1. MgTh [P4/nmm, no. 129], (103) face: r²SCAN WF 3.51 eV